DFT results

Crystal, Symmetry, Functional, Result
NbPd₉Al₂, "P4/mmm, no. 123", r2SCAN, minimum Pd–Al interatomic distance 2.68 Å; minimum Nb–Pd interatomic distance 2.75 Å; first-neighbor distance r(Pd–Pd) 2.75 Å
yttrium monoaluminate, "Pmc2₁, no. 26", r2SCAN, minimum Al–O interatomic distance 1.79 Å; minimum Y–O interatomic distance 2.29 Å
SrPrIO₆, "P3̄1c, no. 163", r2SCAN, minimum I–O interatomic distance 1.89 Å; minimum Pr–O interatomic distance 2.41 Å; minimum Sr–O interatomic distance 2.56 Å
Mn12Zn4CN3, P4/mmm, r2SCAN, minimum Mn–N interatomic distance 1.92 Å; minimum Mn–C interatomic distance 1.96 Å; minimum Mn–Zn interatomic distance 2.73 Å
MnCoGa₂, "P4/mmm, no. 123", r2SCAN, minimum Co–Ga interatomic distance 2.62 Å; minimum Mn–Ga interatomic distance 2.62 Å
Ti2AlGe3, Amm2, r2SCAN, minimum Al–Ge interatomic distance 2.60 Å; first-neighbor distance r(Ge–Ge) 2.62 Å; minimum Ti–Ge interatomic distance 2.64 Å
Ba₆Pt₂S, "R3̄, no. 148", r2SCAN, minimum Ba–Pt interatomic distance 3.14 Å; minimum Ba–S interatomic distance 3.18 Å
FrH₂Cl, "Pmmn, no. 59", r2SCAN+rVV10, first-neighbor distance r(H–H) 0.75 Å; minimum H–Cl interatomic distance 2.85 Å; minimum Fr–H interatomic distance 3.17 Å
Ca₄MgS₅, "Immm, no. 71", r2SCAN, minimum Mg–S interatomic distance 2.68 Å; minimum Ca–S interatomic distance 2.77 Å
CsPbRhCl6, P312, r2SCAN+rVV10, minimum Rh–Cl interatomic distance 2.36 Å; minimum Pb–Cl interatomic distance 2.88 Å; minimum Cs–Cl interatomic distance 3.41 Å
C₈H₁₈F₆O₆P₂S₂, "R3̄m, no. 166", r2SCAN+rVV10, minimum C–H interatomic distance 1.09 Å; minimum C–F interatomic distance 1.34 Å; minimum O–S interatomic distance 1.45 Å; minimum C–P interatomic distance 1.78 Å
TiRuSb, "Pnma, no. 62", r2SCAN, minimum Ru–Sb interatomic distance 2.60 Å; minimum Ti–Ru interatomic distance 2.72 Å